DFT results

According to transition-state theory on r2SCAN+rVV10, the reaction HfCl4 → HfCl3* + Cl* at a full inhibitor layer of CF3C2H4SH (bound by CF3C2H4SH → C3H4SF3* + ½ H2; 6.1 per nm²), less one molecule per cell, on pristine Cu(111) (1.48 nm² cell, gas at 10 Pa) (remark: not checked against measurements; the inhibitors move aside, over an unknown barrier; the reference layer relaxed to a lower form; the top may be a constrained point on the way into the layer; with estimated vibrations) has a lg(A/s⁻¹) for the forward reaction of the adsorbed reactant, T = 250 °C of 12.7 and a base-10 logarithm of the unimolecular rate constant from the adsorbed state in s⁻¹ at 250 °C of -0.8.
At the transition-state theory on r2SCAN+rVV10 level, the reaction O-H* + HfCp(OMe)3 → O-Hf(OMe)3* + CpH (HfCp(OMe)3 = (cyclopentadienyl)trimethoxohafnium) at a full inhibitor layer of butanethiol (bound by BuSH + OH* → C4H9S* + H2O; 3.3 per nm²), less one molecule per cell, on amorphous HfO2 surface with an OH density of 6.7 nm⁻² (1.19 nm² cell, gas at 10 Pa) (remark: not checked against measurements; one patch of a glass that a learned potential made; with estimated vibrations) shows a lg(A/s⁻¹) for the forward reaction of the adsorbed reactant, T = 250 °C of 10.8 and a base-10 logarithm of the unimolecular rate constant from the adsorbed state in s⁻¹ at 250 °C of -2.8.
At the transition-state theory on r2SCAN+rVV10 level, the reaction Hf(OiPr)4 → C12H27HfO4* + H* (by C-H scission; Hf(OiPr)4 = tetraisopropoxohafnium) at a full inhibitor layer of aniline (bound by aniline → C6H6N* + ½ H2; 2.7 per nm²) on pristine W(110) (1.48 nm² cell, gas at 10 Pa) (remark: not checked against measurements; with estimated vibrations) shows a lg(A/s⁻¹) for the forward reaction of the adsorbed reactant, T = 250 °C of 9.6 and a base-10 logarithm of the unimolecular rate constant from the adsorbed state in s⁻¹ at 250 °C of -1.2.
At the transition-state theory on r2SCAN+rVV10 level, the reaction Ru(acac)2(CO)2 → Ru(acac)2(CO)* + CO* (Ru(acac)2(CO)2 = bis(acetylacetonato)dicarbonylruthenium) at a full inhibitor layer of acetic acid (bound by AcOH → C2H3O2* + ½ H2; 7.6 per nm²) on pristine Ru(0001) (1.57 nm² cell, gas at 10 Pa) (remark: not checked against measurements; from a constrained structure, not a true saddle; its electronic state is in doubt; the inhibitors move aside, over an unknown barrier; with estimated vibrations) shows a lg(A/s⁻¹) for the forward reaction of the adsorbed reactant, T = 250 °C of 11.4 and a base-10 logarithm of the unimolecular rate constant from the adsorbed state in s⁻¹ at 250 °C of -46.3.
According to transition-state theory on r2SCAN+rVV10, the reaction RuCpEt(CO)2 → Ru(C5H5)Et(CO)* + CO* (RuCpEt(CO)2 = dicarbonyl(cyclopentadienyl)(ethyl)ruthenium) at a full inhibitor layer of acetic acid (bound by AcOH → C2H3O2* + ½ H2; 5.6 per nm²) on clean TiN (100) facet (1.78 nm² cell, gas at 10 Pa) (remark: not checked against measurements; an unconfirmed saddle; with estimated vibrations) has a lg(A/s⁻¹) for the forward reaction of the adsorbed reactant, T = 250 °C of 12.0 and a base-10 logarithm of the unimolecular rate constant from the adsorbed state in s⁻¹ at 250 °C of -9.9.
At the transition-state theory on r2SCAN+rVV10 level, the reaction MoO2Cl2 → MoOCl2* + O* on Co(0001) surface with a full monolayer of hydrogen adsorbed at fcc sites (0.84 nm² cell, gas at 10 Pa) (remark: this method missed its lab check on sticking probabilities; another reaction may be faster; from a constrained structure, not a true saddle; with estimated vibrations) shows a lg(A/s⁻¹) for the forward reaction of the adsorbed reactant, T = 250 °C of 13.0 and a base-10 logarithm of the unimolecular rate constant from the adsorbed state in s⁻¹ at 250 °C of -8.3.